DFT results

At the HSEsol level, Zn3PBr3 [Pm, monoclinic] shows a static permittivity of 8. At the DFT (r2SCAN) level, Na2CdSiO4 [I-42m, tetragonal] shows a static permittivity of 6. At the DFT (r2SCAN) level, ZrO2 [Pca21] shows a static permittivity of 26. Measurements on ZrO2 (phase not stated) find a static permittivity of 24 (approximate, gate dielectric). At the r2SCAN+rVV10 level, chalcopyrite lithium indium ditelluride [I-42d, tetragonal] shows a static permittivity of 9. Experimentally, it has a static permittivity of 7.9 (tetragonal). According to r2SCANh, mercuric tungstate [C2/c, monoclinic] has a static permittivity of 12. According to PBE0, C3A [I4/mmm, tetragonal] has a static permittivity of 16. As measured, Ca3Al2O6 (Pa-3) has a static permittivity of 14.5 (ceramic, microwave frequency, sintered at 1425 C). According to r2SCAN+U, with PBEsol+U's ε∞, BiCu7O12 [Im-3, cubic] has a static permittivity of 71. According to DFT (r2SCAN), Cu2Nb8O21 [C2/m] has a static permittivity of 32.